When Ga4Al2Sn [P-1] is calculated with r2SCAN, the reflectance at a wavelength of 450 nm is 89 %, the reflectance at a wavelength of 550 nm is 88 %, the reflectance at a wavelength of 633 nm is 88 % and the reflectance at a wavelength of 650 nm is 88 %.

We ran r2SCAN on Ti4C3Sb [#194] and found that its reflectance at a wavelength of 450 nm is 44 %, its reflectance at a wavelength of 550 nm is 46 %, its reflectance at a wavelength of 633 nm is 52 % and its reflectance at a wavelength of 650 nm is 53 %.

When BaNdCo2O5 [#123] is calculated with r²SCAN+U, the reflectance at a wavelength of 450 nm is 14 %, the reflectance at a wavelength of 550 nm is 14 %, the reflectance at a wavelength of 633 nm is 11 % and the reflectance at a wavelength of 650 nm is 11 %.

We ran r2SCAN on La3Ni2Sn7 [Cmmm] and found that its reflectance at a wavelength of 450 nm is 54 %, its reflectance at a wavelength of 550 nm is 52 %, its reflectance at a wavelength of 633 nm is 55 % and its reflectance at a wavelength of 650 nm is 56 %.

When Sr2Rh3CuGa4 [#115] is calculated with r2SCAN, the reflectance at a wavelength of 450 nm is 55 %, the reflectance at a wavelength of 550 nm is 57 %, the reflectance at a wavelength of 633 nm is 61 % and the reflectance at a wavelength of 650 nm is 62 %.

We ran r2SCAN on RuPd3Al4 [#123] and found that its reflectance at a wavelength of 450 nm is 33 %, its reflectance at a wavelength of 550 nm is 53 %, its reflectance at a wavelength of 633 nm is 59 % and its reflectance at a wavelength of 650 nm is 61 %.

When Y6Pd5Au [#71] is calculated with r2SCAN, the reflectance at a wavelength of 450 nm is 32 %, the reflectance at a wavelength of 550 nm is 47 %, the reflectance at a wavelength of 633 nm is 59 % and the reflectance at a wavelength of 650 nm is 58 %.

We ran r2SCAN on Y2Al3Sn [#25] and found that its reflectance at a wavelength of 450 nm is 49 %, its reflectance at a wavelength of 550 nm is 54 %, its reflectance at a wavelength of 633 nm is 59 % and its reflectance at a wavelength of 650 nm is 59 %.